Computed values

| crystal | space group | experiment | method | remark | crystal density [g cm⁻³] |
|---|---|---|---|---|---|
| ZrInGa2 | P4/mmm | - | r2SCAN | elastically unstable | 7.59 |
| CrTe₂F | R-3m | - | r²SCAN+rVV10 | elastically unstable | 5.21 |
| U₃Ni₄Si₄ | Immm | - | r2SCAN | - | 9.65 |
| Ca₂InGaTe₅ | Cmc2₁ | - | r²SCAN+rVV10 | - | 5.42 |
| ZnV₃O(PO₄)₃ | P2₁ | - | r²SCAN+U | - | 3.58 |
| K₅AuAs₂ | P6₃/mmc | - | r²SCAN+rVV10 | elastically unstable | 3.36 |
| La₅Cu₂Ag | I4/mcm | - | r2SCAN | elastically unstable | 6.73 |
| In₆Ga | C2/m | - | r2SCAN | elastically unstable | 7.02 |
| Sr₂Pt₄AuAs₃ | P-4m2 | - | r2SCAN | - | 11.2 |
| Ca2Ta2O6F | Fd-3m | - | r2SCAN | - | 6.71 |
| Ca3La3Sn4 | Amm2 | - | r2SCAN | - | 5.17 |
| Cs₂ThBr₄Cl₂ | C2/m | - | r²SCAN+rVV10 | - | 4.47 |
| Ni4GeB | C2/c | - | r2SCAN | elastically unstable | 8.57 |
| CaAlGe | Pnma | - | r2SCAN | - | 3.56 |
| Ti2MnCoPt2Ga2 | P-4m2 | - | r2SCAN | - | 10.7 |
| Fe₂VO₄ | C2/m | - | r²SCAN+U | - | 5.00 |
| SrAg₈In₃ | R3m | - | r2SCAN | - | 8.60 |
| half-Heusler YbPtBi | - | - | r²SCAN+rVV10 | - | 12.9 |
| ScHfFe2 | Fm-3m | - | r2SCAN | - | 8.72 |
| AgRuO₃ | R-3c | - | r2SCAN | elastically unstable | 6.71 |
| LaCrF₆ | Fm-3m | - | r²SCAN+U | - | 3.32 |
| Ba3Bi2WO9 | P-3c1 | - | r2SCAN | - | 7.83 |
| KCeSiS₄ | P2₁/m | KCeSiS4 (monoclinic, P21): density 3.176 g/cm³ (single crystal, from X-ray cell) | r²SCAN+rVV10 | - | 3.19 |
| V₂FeCoP₂ | Pmc2₁ | - | r2SCAN | - | 6.83 |
| NiMn₄O₈ | C2/m | - | r²SCAN+U | - | 4.76 |
| La₂PdPt₃As₄ | P-4m2 | - | r2SCAN | - | 10.7 |
| quadruple perovskite YbCu₃Mn₄O₁₂ | - | - | r²SCAN+U | - | 6.79 |
| Sr₂Pt₄BiSb₃ | P-4m2 | - | r2SCAN | - | 10.6 |
| Sr₃ZrTi₂O₉ | C2/m | - | r2SCAN | - | 5.22 |
| La₃Ru | Cmcm | - | r2SCAN | - | 6.80 |
| AgBF₄ | Cmcm | - | r2SCAN | - | 4.04 |
| Rb₂NbCl₆ | Fm-3m | - | r²SCAN+rVV10 | elastically unstable | 3.21 |